Simulation summary

## MgZn2O3 (P63mc, #186)
MACE-MPA-0+D3(BJ) (machine-learned potential) results
E − E(P3m1 order, 33% unlike pairs): 1.229 meV/atom

## ordered Ga0.5Al0.5N (P3m1, #156), P3m1 ordering, 17% unlike pairs
PET-MAD-S 1.6 (machine-learned potential) results
E − E(P3m1 order, 33% unlike pairs): 0.434 meV/atom

## ordered Mg0.5Zn0.5O (P3m1, #156), P3m1 ordering, 17% unlike pairs
PBE results
E − E(P3m1 order, 33% unlike pairs): 2.298 meV/atom

## GaAl2N3 (P3m1, #156), P3m1 ordering, 17% unlike pairs
PBE+D3(BJ) results
remark: doubtful: it includes the strain energy of another functional's geometry
E − E(P3m1 order, 33% unlike pairs): -0.012 meV/atom